Calculations on Ba2CaOsO6 (Fm-3m) (+0.5% biaxial strain in the (111) plane) with WC (remark: not the ground state) yield a density of electronic states g(E) within roughly 0.2 eV on either side of the Fermi level of 0.539 states/eV per atom, a spin polarization near the Fermi level of 55.92 % and a maximum site-projected spin moment of 0.900 Bohr magnetons.